DFT results

## reaction AlH(N(CH3)2)2* → AlH(N(CH3)2)* + N(CH3)2* on Al/Cu-terminated θ-CuAl2(101)
RPBE//rev-vdW-DF2 results
reaction barrier measured from the adsorbed reactant: 0.42 eV
energy of the activated complex relative to the reactant in the gas phase: -0.45 eV

## reaction cyclo[C(CH₂CH₃)(SiCl₂)CHCHCHCH]* → cyclo[C(CH₂CH₃)(SiCl)CHCHCHCH]* + Cl* on Ni/Si-terminated NiSi(010) (axes b < a < c)
rev-vdW-DF2 results
remark: this method missed its lab check; the saddle has no imaginary mode on a rigid slab
reaction barrier measured from the adsorbed reactant: 0.31 eV

## loss of one Br atom from adsorbed MoBr₄ to the Mo(110) surface, leaving MoBr₃* and Br*, at a CH₃ precoverage of 7.1 per nm², in-plane cell area 1.12 nm²
rev-vdW-DF2 results
remark: this method missed its lab check on clean surfaces' barriers
reaction barrier measured from the adsorbed reactant: 0.39 eV
energy of the activated complex relative to the reactant in the gas phase: -1.26 eV

## decomposition of adsorbed Rh(CH₂CHCH₂)(CO)₂ to adsorbed Rh(CO)₂ and adsorbed CH₂CHCH₂ on Rh(211) with 7.5 preadsorbed O atoms per nm², in-plane cell area 1.07 nm²
RPBE//rev-vdW-DF2 results
remark: the layer rearranges into a higher form than its reference, and a lower one may exist; the top lies below the separated reactants or products
reaction barrier measured from the adsorbed reactant: -0.04 eV
energy of the activated complex relative to the reactant in the gas phase: -0.24 eV

## elementary step H₂* → 2H* on Ru(0001) in the presence of 6.9 CH₃* per nm², in-plane cell area 1.02 nm²
RPBE//rev-vdW-DF2 results
reaction barrier measured from the adsorbed reactant: 0.02 eV
reverse Ea relative to isolated adsorbed products: 0.31 eV
energy of the activated complex relative to the reactant in the gas phase: -0.09 eV
change in transition-state energy from the clean surface, with both energies relative to the gas: 0.16 eV

## the reaction HfCp2(NH)Cl* → HfCp2(NH)* + Cl* on Hf/N-terminated HfN(100)
RPBE//rev-vdW-DF2 results
reaction barrier measured from the adsorbed reactant: 0.11 eV

## reaction Ir(EtCp)(cod)* → Ir(cod)* + (EtCp)* on Ir(100), cod: 1,5-cyclooctadiene
optB88-vdW//rev-vdW-DF2 results
remark: the same calculation in rev-vdW-DF2 missed its lab check; DFT didn't follow the whole path
reaction barrier measured from the adsorbed reactant: 0.20 eV
energy of the activated complex relative to the reactant in the gas phase: -1.63 eV

## the reaction Al(CH3)(Cp)* → Al(Cp)* + CH3* on Al-terminated NiAl(100)
r2SCAN+rVV10//rev-vdW-DF2 results
remark: the same calculation in rev-vdW-DF2 missed its lab check; an adsorbate's ring lies on the surface, and has nearly left its metal; the saddle is mainly another motion than the bond's breaking
reaction barrier measured from the adsorbed reactant: 0.43 eV